Calculated properties

1. tetragonal Zr4Ag in No. 87, (101) surface plane, 10.7-Å-thick slab: BEEF-vdW (remark: doubtful: it includes the strain energy of another functional's geometry) surface energy 1.87 J/m²
2. tetragonal Cs5HF4 in No. 87, (110) surface plane, 20.1-Å-thick slab: optPBE-vdW (remark: doubtful: it includes the strain energy of another functional's geometry) surface energy 0.32 J/m²